Calculated properties

Task: estimate the DFT-r2SCAN result for Ag3CoC6N6 (P-31m).
Answer: formation energy 0.31 eV atom⁻¹

Q: What does DFT-r2SCAN give for PtCo2 (C2/m) (FM) (remark: doubtful: it includes the strain energy of another functional's geometry)?
A: The formation energy is -0.07 eV atom⁻¹.

Task: estimate the WC result for SbAlPAs (Cm) (remark: doubtful: it includes the strain energy of another functional's geometry).
Answer: formation energy -0.07 eV atom⁻¹

Task: estimate the PET-OMat-S (machine-learned potential) result for Au2ScLuBa2Te6 (C2/m).
Answer: formation energy -1.16 eV atom⁻¹